DFT results

AlMoW4 (P4/mmm) / HISS / calculated band gap: 0.00 eV
Fr3AtI2Br3Cl3 (Cm) / hybrid DFT (HSE06) / calculated band gap: 3.02 eV
K6O2Te (P-31m) / hybrid DFT (HSE06) / calculated band gap: 2.03 eV
SnV2TiS8 (P2/m) / PBEsol+SOC / calculated band gap: 0.00 eV